rhombohedral LuGaB₂O₆ (No. 148) / r2SCAN / enthalpy of formation: -2.82 eV/atom
monoclinic Sn₃Hg₈Ba₃ (No. 12) / r2SCAN / enthalpy of formation: -0.46 eV/atom
cubic MnCu₂Te₂ (No. 216) / r2SCAN / enthalpy of formation: -0.25 eV/atom
hexagonal Ti₄AlN₃ (No. 194) / r2SCAN / enthalpy of formation: -1.65 eV/atom
corundum-type In₂O₃ (No. 167) / r2SCAN / enthalpy of formation: -1.83 eV/atom [lab value: formation enthalpy = -925.92 kJ/mol (α, 298 K)]
tetragonal CdTi (No. 129) / PBEsol / enthalpy of formation: -0.08 eV/atom
LaPd5 (P6/mmm) / r2SCAN / enthalpy of formation: -0.59 eV/atom
rhombohedral WIn₆O₁₂ (No. 148) / r2SCAN / enthalpy of formation: -1.95 eV/atom
tetragonal BeCu₂GeSe₄ (No. 82) / r²SCAN+rVV10 / enthalpy of formation: -0.45 eV/atom
trigonal Y₂O₂Se (No. 164) / optB86b-vdW / enthalpy of formation: -3.29 eV/atom
tetragonal AgPmSb₂ (No. 129) / r²SCAN+rVV10 / enthalpy of formation: -0.79 eV/atom
orthorhombic VMnO₄ (No. 74) / r²SCAN+U / enthalpy of formation: -2.20 eV/atom
monoclinic Ti₄N (No. 12) / r2SCAN / enthalpy of formation: -0.86 eV/atom
LaScS3 (Pnma) / HSE06 / enthalpy of formation: -2.33 eV/atom
PdAl (P213) / LDA / enthalpy of formation: -0.96 eV/atom [lab value: PdAl (phase not stated): formation enthalpy = -180 kJ/mol]
YPtSb (F-43m) / r²SCAN+rVV10 / enthalpy of formation: -1.34 eV/atom
cubic ZnEr₂S₄ (No. 227) / r²SCAN+rVV10 / enthalpy of formation: -1.96 eV/atom
PrPdPb (P-62m) / r2SCAN / enthalpy of formation: -0.81 eV/atom
hexagonal SnPdSc (No. 190) / r2SCAN / enthalpy of formation: -0.88 eV/atom
CeB2C (R-3m) / r2SCAN / enthalpy of formation: -0.60 eV/atom
tetragonal In₅RuY (No. 123) / r2SCAN / enthalpy of formation: -0.40 eV/atom
cubic BiPtLi (No. 216) / r2SCAN / enthalpy of formation: -0.47 eV/atom
D022 NbAl3 (I4/mmm) / r2SCAN / enthalpy of formation: -0.48 eV/atom
monoclinic Mo₃Ba₄O₁₀ (No. 4) / r2SCAN / enthalpy of formation: -2.62 eV/atom